Relaxed structures from a DFT study of interstitial H near the interface of pseudomorphic Al0.5Ga0.5N on GaN(0001)

They can include metastable forms and reference structures, such as a clean host or a free molecule. Learned potentials proposed many of the starting structures, and made any amorphous part.

A periodic cell (Al80Ga240HN320, charge +1), relaxed in HSE06:
641
Lattice="12.7344 11.0283 0 -12.7344 11.0283 0 0 0 25.6158" pbc="T T T"
N -4.782 4.597 0.677
N -1.615 4.618 0.698
N 1.614 4.616 0.655
N 4.781 4.599 0.722
N -6.372 7.352 0.678
N -3.188 7.361 0.722
N -0.003 7.352 0.678
N 3.19 7.36 0.722
N 6.366 7.352 0.679
N -11.135 10.079 0.698
N -7.962 10.108 0.678
N -4.775 10.113 0.723
N -1.595 10.109 0.679
N 1.593 10.112 0.724
N 4.774 10.111 0.679
N 7.96 10.11 0.722
N 11.133 10.076 0.655
N -9.523 12.877 0.655
N -6.358 12.869 0.722
N -3.184 12.866 0.679
N 0.001 12.867 0.724
N 3.178 12.866 0.679
N 6.36 12.869 0.721
N 9.517 12.876 0.655
N -4.777 15.621 0.678
N -1.59 15.623 0.723
N 1.589 15.621 0.679
N 4.775 15.623 0.723
N -3.184 18.374 0.721
N -0.003 18.374 0.677
N 3.187 18.374 0.722
N 0.001 1.839 0.82
Ga 11.049 11.894 1.237
Ga -3.2 3.68 1.325
Ga 3.189 3.68 1.326
Ga 0.004 3.781 1.254
Ga -4.784 6.434 1.331
Ga 4.782 6.44 1.345
Ga -1.596 6.457 1.344
Ga 1.595 6.452 1.331
Ga -9.534 9.176 1.344
Ga -6.37 9.187 1.331
Ga -3.181 9.2 1.345
Ga -0.006 9.193 1.331
Ga 3.189 9.2 1.345
Ga 6.358 9.187 1.331
Ga 9.542 9.175 1.344
Ga -11.05 11.9 1.254
Ga -7.943 11.942 1.331
Ga -1.596 11.946 1.332
Ga 4.763 11.946 1.332
Ga 7.941 11.948 1.344
Ga -4.765 11.951 1.345
Ga 1.594 11.951 1.346
Ga -6.359 14.708 1.345
Ga -3.188 14.701 1.332
Ga 0.004 14.706 1.346
Ga 3.177 14.701 1.332
Ga 6.367 14.708 1.345
Ga -4.783 17.454 1.332
Ga -1.588 17.459 1.345
Ga 1.587 17.453 1.331
Ga 4.782 17.46 1.345
Ga -0.005 20.203 1.325
Ga -0.006 1.836 3.177
N 0.001 3.717 3.243
N -11.108 11.929 3.243
N 11.101 11.924 3.232
N -3.182 3.673 3.288
N 3.177 3.673 3.289
N -4.777 6.432 3.293
N -1.591 6.432 3.301
N 1.589 6.43 3.293
N 4.775 6.434 3.301
N -9.552 9.193 3.301
N -6.371 9.19 3.293
N -3.183 9.192 3.301
N -0.003 9.188 3.293
N 3.185 9.192 3.301
N 6.365 9.19 3.293
N 9.553 9.192 3.301
N -7.964 11.948 3.293
N -4.775 11.949 3.302
N -1.594 11.946 3.294
N 1.593 11.948 3.302
N 4.772 11.947 3.293
N 7.961 11.95 3.301
N -6.368 14.705 3.301
N -3.187 14.704 3.294
N 0.001 14.706 3.302
N 3.181 14.704 3.294
N 6.37 14.706 3.301
N -4.779 17.46 3.293
N -1.591 17.464 3.301
N 1.589 17.462 3.293
N 4.777 17.463 3.301
N -0.003 20.222 3.288
Ga -4.778 4.598 3.934
Ga -1.602 4.598 3.932
Ga 1.6 4.598 3.935
Ga 4.777 4.597 3.931
Ga -6.367 7.353 3.934
Ga -3.187 7.355 3.93
Ga 0 7.355 3.934
Ga 3.184 7.355 3.931
Ga 6.367 7.353 3.934
Ga -11.146 10.1 3.932
Ga -7.957 10.109 3.934
Ga -4.777 10.11 3.931
Ga -1.592 10.111 3.934
Ga 1.59 10.11 3.93
Ga 4.775 10.111 3.934
Ga 7.955 10.108 3.931
Ga 11.144 10.1 3.934
Ga -9.545 12.873 3.935
Ga -6.366 12.867 3.931
Ga -3.182 12.867 3.934
Ga -0.002 12.866 3.93
Ga 3.182 12.867 3.934
Ga 6.361 12.867 3.931
Ga 9.543 12.873 3.934
Ga -4.775 15.623 3.934
Ga -1.593 15.622 3.93
Ga 1.592 15.623 3.934
Ga 4.773 15.623 3.93
Ga -3.186 18.376 3.931
Ga 0 18.377 3.933
Ga 3.183 18.377 3.93
H 0.015 1.847 5.139
N -4.771 4.593 5.891
N -1.588 4.592 5.89
N 1.586 4.593 5.892
N 4.769 4.593 5.89
N -6.368 7.352 5.891
N -3.186 7.352 5.889
N -0.001 7.351 5.892
N 3.183 7.352 5.889
N 6.366 7.352 5.891
N -11.144 10.115 5.89
N -7.961 10.11 5.892
N -4.778 10.11 5.889
N -1.593 10.109 5.891
N 1.591 10.109 5.889
N 4.775 10.11 5.891
N 7.959 10.11 5.89
N 11.142 10.116 5.891
N -9.556 12.864 5.892
N -6.368 12.867 5.889
N -3.184 12.867 5.891
N -0.001 12.867 5.889
N 3.183 12.867 5.891
N 6.366 12.867 5.889
N 9.556 12.864 5.891
N -4.777 15.624 5.891
N -1.593 15.625 5.889
N 1.591 15.625 5.891
N 4.775 15.623 5.889
N -3.185 18.38 5.889
N -0.001 18.387 5.891
N 3.182 18.38 5.889
N 0.002 1.84 6.144
Ga -3.184 3.677 6.534
Ga 3.183 3.677 6.535
Ga -4.777 6.434 6.527
Ga -1.597 6.441 6.528
Ga 1.595 6.442 6.529
Ga 4.775 6.433 6.527
Ga -9.547 9.183 6.528
Ga -6.366 9.19 6.527
Ga -3.185 9.192 6.526
Ga -0.001 9.193 6.527
Ga 3.183 9.192 6.526
Ga 6.365 9.19 6.527
Ga 9.545 9.184 6.528
Ga -7.951 11.947 6.529
Ga -4.775 11.948 6.526
Ga -1.592 11.948 6.526
Ga 1.59 11.948 6.525
Ga 4.773 11.948 6.526
Ga 7.95 11.946 6.528
Ga -6.368 14.705 6.527
Ga -3.184 14.705 6.526
Ga -0.001 14.704 6.525
Ga 3.183 14.705 6.526
Ga 6.366 14.705 6.527
Ga -4.777 17.46 6.527
Ga -1.593 17.46 6.527
Ga 1.591 17.461 6.527
Ga 4.775 17.46 6.526
Ga 0 20.218 6.534
Ga -0.001 3.741 6.596
Ga -11.088 11.915 6.596
Ga 11.089 11.917 6.591
N -3.182 3.675 8.489
N -0.001 3.688 8.529
N 3.18 3.675 8.489
N -4.776 6.433 8.483
N -1.594 6.433 8.487
N 1.592 6.433 8.485
N 4.774 6.433 8.485
N -9.553 9.19 8.487
N -6.369 9.191 8.483
N -3.186 9.19 8.485
N -0.001 9.189 8.483
N 3.183 9.191 8.485
N 6.367 9.191 8.483
N 9.551 9.19 8.486
N -11.133 11.941 8.529
N -7.96 11.949 8.485
N -4.777 11.947 8.485
N -1.593 11.947 8.482
N 1.59 11.947 8.484
N 4.775 11.948 8.482
N 7.958 11.948 8.486
N 11.132 11.942 8.524
N -6.37 14.704 8.485
N -3.185 14.705 8.482
N -0.001 14.705 8.484
N 3.183 14.705 8.482
N 6.367 14.704 8.485
N -4.777 17.462 8.483
N -1.593 17.462 8.485
N 1.591 17.463 8.483
N 4.774 17.461 8.485
N -0.001 20.222 8.489
Ga -0.002 1.838 9.146
Ga -4.778 4.597 9.121
Ga -1.603 4.603 9.145
Ga 1.6 4.604 9.142
Ga 4.775 4.596 9.124
Ga -6.368 7.353 9.119
Ga -3.187 7.354 9.122
Ga 0 7.354 9.121
Ga 3.183 7.354 9.123
Ga 6.367 7.353 9.119
Ga -11.142 10.097 9.145
Ga -7.958 10.11 9.121
Ga -4.778 10.109 9.121
Ga -1.592 10.111 9.117
Ga 1.589 10.109 9.12
Ga 4.775 10.111 9.118
Ga 7.956 10.108 9.123
Ga 11.14 10.1 9.141
Ga -9.54 12.871 9.142
Ga -6.367 12.866 9.122
Ga -3.183 12.867 9.117
Ga -0.002 12.866 9.119
Ga 3.183 12.867 9.117
Ga 6.362 12.866 9.122
Ga 9.54 12.87 9.141
Ga -4.775 15.624 9.118
Ga -1.594 15.622 9.12
Ga 1.591 15.623 9.117
Ga 4.773 15.622 9.121
Ga -3.187 18.378 9.122
Ga 0 18.379 9.121
Ga 3.182 18.377 9.122
N -0.004 1.837 11.097
N -4.775 4.596 11.076
N -1.599 4.596 11.096
N 1.596 4.598 11.09
N 4.772 4.594 11.082
N -6.366 7.354 11.074
N -3.188 7.351 11.081
N 0.001 7.353 11.076
N 3.18 7.351 11.081
N 6.368 7.354 11.074
N -11.146 10.104 11.096
N -7.959 10.111 11.076
N -4.78 10.108 11.079
N -1.591 10.11 11.073
N 1.588 10.108 11.079
N 4.777 10.111 11.074
N 7.956 10.108 11.082
N 11.144 10.107 11.089
N -9.547 12.869 11.09
N -6.371 12.865 11.081
N -3.183 12.868 11.073
N -0.004 12.865 11.078
N 3.184 12.868 11.073
N 6.363 12.865 11.081
N 9.549 12.869 11.089
N -4.775 15.624 11.074
N -1.596 15.622 11.079
N 1.593 15.625 11.073
N 4.772 15.622 11.079
N -3.188 18.379 11.081
N 0.001 18.382 11.076
N 3.18 18.379 11.081
Ga -3.191 3.677 11.731
Ga 0 3.68 11.72
Ga 3.184 3.677 11.732
Ga -4.779 6.433 11.72
Ga -1.592 6.439 11.715
Ga 1.589 6.436 11.726
Ga 4.776 6.435 11.709
Ga -9.547 9.188 11.715
Ga -6.37 9.189 11.719
Ga -3.183 9.193 11.708
Ga -0.004 9.19 11.719
Ga 3.184 9.193 11.708
Ga 6.363 9.189 11.719
Ga 9.548 9.189 11.715
Ga -11.14 11.947 11.72
Ga -7.959 11.945 11.726
Ga -4.774 11.949 11.708
Ga -1.595 11.946 11.717
Ga 1.592 11.949 11.706
Ga 4.771 11.946 11.718
Ga 7.956 11.947 11.715
Ga 11.137 11.945 11.73
Ga -6.366 14.705 11.709
Ga -3.187 14.703 11.718
Ga 0 14.705 11.706
Ga 3.18 14.703 11.717
Ga 6.367 14.705 11.709
Ga -4.779 17.459 11.719
Ga -1.592 17.461 11.709
Ga 1.589 17.459 11.72
Ga 4.776 17.462 11.708
Ga -0.004 20.213 11.731
N -3.216 3.659 13.694
N 0.03 3.695 13.671
N 3.153 3.659 13.694
N -4.807 6.416 13.687
N 1.561 6.417 13.691
N -1.562 6.452 13.667
N 4.805 6.451 13.663
N -9.52 9.208 13.667
N -6.398 9.173 13.686
N -3.154 9.208 13.661
N -0.031 9.173 13.685
N 3.213 9.208 13.661
N 6.336 9.173 13.686
N 9.579 9.208 13.667
N -7.989 11.929 13.691
N -1.623 11.93 13.684
N 4.744 11.93 13.685
N 11.111 11.93 13.694
N -11.112 11.965 13.671
N -4.746 11.965 13.661
N 1.621 11.965 13.66
N 7.988 11.965 13.667
N -6.338 14.722 13.663
N -3.215 14.687 13.684
N 0.03 14.722 13.66
N 3.152 14.687 13.684
N 6.397 14.722 13.663
N -4.807 17.444 13.685
N 1.561 17.444 13.686
N -1.562 17.479 13.663
N 4.805 17.479 13.662
N -0.031 20.2 13.694
Ga 0.001 1.84 14.288
Al -4.779 4.595 14.271
Ga -1.591 4.598 14.287
Al 1.59 4.596 14.274
Ga 4.779 4.598 14.284
Al -6.37 7.352 14.267
Ga -3.183 7.355 14.282
Al -0.002 7.354 14.271
Ga 3.186 7.355 14.282
Al 6.365 7.352 14.267
Ga -11.14 10.11 14.287
Al -7.96 10.108 14.271
Ga -4.774 10.111 14.28
Al -1.594 10.11 14.266
Ga 1.593 10.112 14.279
Al 4.773 10.109 14.267
Ga 7.959 10.11 14.284
Al 11.14 10.108 14.273
Al -9.552 12.866 14.274
Ga -6.364 12.868 14.282
Al -3.185 12.866 14.266
Ga 0.001 12.868 14.279
Al 3.181 12.866 14.266
Ga 6.367 12.868 14.282
Al 9.547 12.866 14.273
Al -4.777 15.623 14.267
Ga -1.59 15.624 14.279
Al 1.589 15.622 14.266
Ga 4.776 15.625 14.28
Ga -3.182 18.381 14.282
Al -0.002 18.378 14.271
Ga 3.185 18.381 14.282
N 0.028 1.855 16.245
N -4.809 4.577 16.166
N -1.564 4.612 16.244
N 1.559 4.577 16.169
N 4.804 4.612 16.241
N -6.401 7.334 16.163
N -0.033 7.334 16.166
N 6.334 7.334 16.163
N -3.156 7.37 16.24
N 3.212 7.37 16.24
N -11.115 10.126 16.244
N -7.992 10.091 16.166
N -4.747 10.126 16.238
N -1.625 10.091 16.162
N 1.62 10.127 16.237
N 4.742 10.091 16.162
N 7.987 10.126 16.241
N 11.109 10.091 16.169
N -9.584 12.848 16.169
N -3.217 12.848 16.162
N 3.15 12.848 16.162
N 9.518 12.848 16.169
N -6.339 12.883 16.24
N 0.028 12.883 16.236
N 6.395 12.883 16.24
N -4.808 15.605 16.162
N -1.564 15.64 16.237
N 1.558 15.604 16.162
N 4.803 15.64 16.238
N -3.156 18.397 16.24
N -0.033 18.362 16.166
N 3.211 18.397 16.24
Ga -3.194 3.672 16.809
Al 0.004 3.68 16.807
Ga 3.174 3.671 16.81
Ga -4.786 6.429 16.806
Al -1.588 6.438 16.804
Ga 1.582 6.429 16.808
Al 4.78 6.437 16.802
Al -9.546 9.193 16.804
Ga -6.376 9.185 16.806
Al -3.179 9.195 16.801
Ga -0.01 9.187 16.805
Al 3.188 9.195 16.801
Ga 6.356 9.185 16.805
Al 9.555 9.193 16.804
Ga -7.968 11.942 16.808
Ga -1.601 11.943 16.804
Ga 4.764 11.942 16.805
Ga 11.132 11.942 16.811
Al -11.138 11.951 16.807
Al -4.77 11.951 16.801
Al 1.596 11.951 16.8
Al 7.962 11.951 16.804
Al -6.362 14.708 16.802
Ga -3.193 14.699 16.805
Al 0.004 14.707 16.8
Ga 3.173 14.699 16.805
Al 6.37 14.708 16.802
Ga -4.786 17.456 16.805
Al -1.588 17.463 16.802
Ga 1.582 17.455 16.806
Al 4.78 17.464 16.801
Ga -0.01 20.212 16.809
N 0.033 3.696 18.703
N -1.559 6.453 18.699
N 4.809 6.454 18.696
N -9.518 9.21 18.699
N -3.15 9.211 18.696
N 3.216 9.211 18.695
N 9.584 9.21 18.699
N -11.11 11.968 18.703
N -4.741 11.967 18.695
N 1.625 11.968 18.695
N 7.992 11.968 18.699
N -6.333 14.725 18.696
N 0.033 14.724 18.695
N 6.4 14.725 18.696
N -1.559 17.48 18.696
N 4.809 17.481 18.696
N -3.216 3.658 18.771
N 3.151 3.658 18.771
N -4.808 6.416 18.765
N 1.56 6.416 18.768
N -6.398 9.172 18.765
N -0.032 9.174 18.764
N 6.334 9.172 18.765
N -7.991 11.93 18.768
N -1.624 11.93 18.764
N 4.742 11.929 18.764
N 11.111 11.93 18.772
N -3.216 14.686 18.764
N 3.151 14.686 18.764
N -4.808 17.443 18.765
N 1.56 17.442 18.765
N -0.032 20.201 18.771
Ga 0.008 1.843 19.338
Al -4.784 4.594 19.331
Ga -1.584 4.601 19.335
Al 1.585 4.593 19.336
Ga 4.785 4.602 19.331
Al -6.374 7.35 19.331
Al 6.361 7.35 19.332
Ga -3.178 7.359 19.331
Al -0.006 7.352 19.331
Ga 3.192 7.359 19.331
Ga -11.134 10.114 19.335
Al -7.964 10.105 19.331
Ga -4.767 10.115 19.332
Al -1.598 10.108 19.331
Ga 1.599 10.116 19.332
Al 4.768 10.107 19.331
Ga 7.964 10.113 19.331
Al 11.135 10.106 19.335
Al -9.557 12.863 19.336
Ga -6.358 12.872 19.331
Al -3.189 12.864 19.331
Ga 0.007 12.871 19.332
Al 3.176 12.863 19.331
Ga 6.372 12.872 19.331
Al 9.544 12.863 19.335
Al -4.78 15.62 19.331
Ga -1.584 15.627 19.332
Al 1.585 15.619 19.331
Ga 4.782 15.628 19.332
Ga -3.176 18.383 19.331
Al -0.006 18.374 19.331
Ga 3.191 18.383 19.331
N -4.814 4.577 21.224
N 1.554 4.576 21.232
N -6.403 7.332 21.225
N -0.036 7.336 21.223
N 6.332 7.333 21.225
N -7.992 10.088 21.223
N -1.627 10.091 21.225
N 4.74 10.09 21.225
N 11.106 10.091 21.232
N -9.587 12.845 21.232
N -3.218 12.847 21.224
N 3.147 12.847 21.224
N 9.516 12.845 21.232
N -4.81 15.603 21.225
N 1.556 15.602 21.225
N -0.036 18.357 21.224
N 0.03 1.856 21.307
N -1.56 4.614 21.302
N 4.808 4.615 21.293
N -3.156 7.372 21.294
N 3.215 7.372 21.294
N -11.112 10.128 21.302
N -4.746 10.128 21.294
N 1.621 10.128 21.294
N 7.986 10.126 21.293
N -6.335 12.885 21.294
N 0.03 12.884 21.294
N 6.395 12.885 21.293
N -1.562 15.64 21.294
N 4.804 15.641 21.294
N -3.154 18.396 21.293
N 3.213 18.396 21.293
Ga -3.2 3.674 21.851
Al 0.004 3.68 21.868
Ga 3.178 3.674 21.852
Ga -4.787 6.43 21.859
Al -1.588 6.443 21.857
Ga 1.582 6.435 21.855
Al 4.781 6.438 21.861
Al -9.541 9.19 21.857
Ga -6.375 9.184 21.86
Al -3.179 9.196 21.861
Ga -0.011 9.189 21.86
Al 3.188 9.196 21.861
Ga 6.354 9.184 21.86
Al 9.55 9.19 21.857
Ga -7.963 11.939 21.855
Ga -1.602 11.943 21.861
Ga 4.763 11.942 21.86
Al 7.958 11.948 21.857
Ga 11.132 11.942 21.864
Al -11.138 11.951 21.868
Al -4.769 11.951 21.861
Al 1.596 11.951 21.862
Al -6.36 14.708 21.861
Ga -3.193 14.698 21.86
Al 0.004 14.707 21.862
Ga 3.172 14.698 21.86
Al 6.369 14.708 21.861
Ga -4.786 17.455 21.859
Al -1.588 17.462 21.861
Ga 1.582 17.453 21.859
Al 4.78 17.463 21.861
Ga -0.01 20.206 21.851
N -3.225 3.661 23.811
N 0.034 3.694 23.779
N 3.156 3.661 23.812
N -4.81 6.416 23.82
N 1.558 6.422 23.814
N -1.558 6.463 23.753
N 4.81 6.456 23.758
N -9.51 9.206 23.753
N -6.4 9.171 23.82
N -3.149 9.214 23.758
N -0.034 9.174 23.82
N 3.218 9.214 23.758
N 6.331 9.171 23.82
N 9.579 9.206 23.752
N -7.987 11.925 23.814
N -1.626 11.929 23.82
N 4.739 11.928 23.82
N 11.11 11.929 23.843
N -11.111 11.969 23.779
N -4.739 11.968 23.758
N 1.626 11.969 23.758
N 7.986 11.965 23.752
N -6.331 14.725 23.758
N -3.218 14.685 23.82
N 0.035 14.724 23.759
N 3.149 14.685 23.82
N 6.4 14.725 23.757
N -4.811 17.441 23.82
N 1.559 17.44 23.82
N -1.558 17.48 23.758
N 4.811 17.48 23.758
N -0.035 20.191 23.811
Ga 0.004 1.841 24.393
Al -4.787 4.597 24.391
Ga -1.604 4.613 24.36
Al 1.603 4.606 24.372
Ga 4.787 4.603 24.382
Al -6.372 7.351 24.393
Ga -3.182 7.362 24.383
Al -0.004 7.356 24.391
Ga 3.191 7.361 24.383
Al 6.364 7.351 24.393
Ga -11.135 10.091 24.36
Al -7.959 10.106 24.391
Ga -4.77 10.114 24.385
Al -1.596 10.11 24.394
Ga 1.596 10.115 24.385
Al 4.77 10.109 24.394
Ga 7.96 10.111 24.382
Al 11.135 10.088 24.372
Al -9.536 12.872 24.372
Ga -6.356 12.87 24.383
Al -3.186 12.865 24.394
Ga 0.005 12.87 24.386
Al 3.177 12.865 24.394
Ga 6.365 12.87 24.382
Al 9.528 12.872 24.372
Al -4.778 15.621 24.394
Ga -1.587 15.624 24.386
Al 1.587 15.619 24.394
Ga 4.778 15.625 24.385
Ga -3.181 18.378 24.383
Al -0.004 18.37 24.391
Ga 3.191 18.377 24.383
